| compound | symmetry | case | theory | remark | result | experimental value |
|---|---|---|---|---|---|---|
| Ga3PAsSb | P3m1 | - | PET-OMat-S (machine-learned potential) | - | volume 24.8 Å³ per atom | - |
| CaH4MgO4 | - | nanosheet, lattice fixed to that of CaH4CdO4 | HSE03 | - | calculated smallest direct gap 4.619 eV | - |
| B2NP | R3m | - | PET-MAD-S 1.6 (machine-learned potential) | - | shear modulus (Hill average) 163.5 GPa; Young's modulus (Hill average) 395.4 GPa; elastic constant C11 388.5 GPa; elastic constant C12 133.4 GPa; elastic constant C13 99.00 GPa; elastic constant C33 627.6 GPa | - |
| CuTiO2 | R-3m | - | WC | - | volume 11.0 Å³ per atom | - |
| zinc gallium telluride | Fmm2 | - | PBE+D3 | - | volume 30.1 Å³ per atom | - |
| MnAu2 | I4/mmm | - | DFT (r2SCAN) | - | density of states within about 0.2 eV of the Fermi level 0.291 states/eV per atom; mean Fermi velocity 9.069 10⁵ m/s; spin polarisation near the Fermi level -6.47 %; largest spin moment on one atom 4.078 μB | ordered moment 3 μB (CaC2 type, for Mn) |
| NiAgCu2 | P-3m1 | - | WC | - | energy of formation 0.14 eV per atom | - |
| W3MoSe2Te6 | Pm | (001) plane strained biaxially by +0.5% | PBE+D3(BJ) | - | lattice constant a 6.276 Å; lattice constant b 3.423 Å; lattice constant c 13.20 Å; density 9.202 g/cm³; mean distance to the nearest neighbour 2.647 Å; shortest distance from Te to its first shell of neighbours 2.686 Å | - |
| GeBi2Te4 | - | nanosheet, biaxial strain ε_∥ = -0.8% | MACE-MPA-0 (machine-learned potential) | - | lowest optical phonon at the zone centre (negative if imaginary) 25.51 cm⁻¹ | - |
| zinc sulphate | I-4 | - | HSE06@PBE | - | calculated smallest direct gap 7.138 eV | - |
| CaCu2ZrS4 | Pc | (100) plane strained biaxially by +2.4% | DFT-PBEsol | - | energy relative to the unstrained cell 8.956 meV/atom; mean in-plane stress, positive in tension 3.411 GPa | - |
| Ta5VC6 | P-3m1 | +3% uniaxial strain along [11-20], other dimensions held | DFT-PBE | - | density of states within about 0.4 eV of the Fermi level 0.386 states/eV per atom; energy relative to the unstrained cell 15.82 meV/atom; uniaxial stress, positive in tension 15.95 GPa | - |
| YPb2TaO6 | Amm2 | under uniaxial strain of +3% in the [010] direction | DFT-PBE | - | mean electron mass 0.47 electron masses | - |
| Mg4VN4 | P-43m | - | MACE-MPA-0 (machine-learned potential) | - | volume 12.3 Å³ per atom | - |
| TlCu6VO8 | Imm2 | - | PBE+U | - | volume 12.8 Å³ per atom | - |
| yttrium niobate | P2/c | P2/c before relaxation | DFT-PBE | - | lattice constant a 5.133 Å; lattice constant b 5.487 Å; lattice constant c 5.339 Å; density 5.458 g/cm³; mean distance to the nearest neighbour 1.978 Å; β of the conventional cell 95.89 ° | YNbO4 (C2/c): density 5.52 g/cm³ |
| TaNbRe2 | C2/m | - | DFT (LDA) | - | density of states within about 0.2 eV of the Fermi level 0.584 states/eV per atom; mean Fermi velocity 6.135 10⁵ m/s | - |
| Ge2BiSb3Te8 | Cm | - | DFT-PBE | - | shortest distance from Bi to its first shell of neighbours 3.083 Å; longest distance from Bi to its first shell of neighbours 3.315 Å | - |
| Zr3Mg | Pm-3n | - | DFT-PBEsol | doubtful | density of states within about 0.2 eV of the Fermi level 1.045 states/eV per atom | - |
| indium(III) oxide | R-3 | [0001]–[11-20] shear strain: +5.4% | MACE-MPA-0 (machine-learned potential) | - | energy relative to the unstrained cell 5.746 meV/atom; shear stress 2.421 GPa | - |
| TaCu | C2/m | - | LDA (VWN) | - | density of states within about 0.2 eV of the Fermi level 0.751 states/eV per atom | - |
| P-gold monobromide | - | (001) plane strained biaxially by +0.8% | PBE+D3(BJ) | - | calculated smallest direct gap 1.559 eV | - |
| Al6PAs2Sb3 | P3m1 | - | DFT (r2SCAN) | - | bulk modulus 65 GPa | - |
| InGa2AlO6 | R3 | - | HSE06@PBE | - | calculated band gap 3.95 eV | - |